DFT results

Q: What does HSE06 give for MoNiF6 (R-3)?
A: The calculated bandgap is 2.31 eV.

Task: estimate the SevenNet-l3i5 (machine-learned potential) result for LaBi2O4Cl (P4/mmm).
Answer: V/N 18.3 Å^3/atom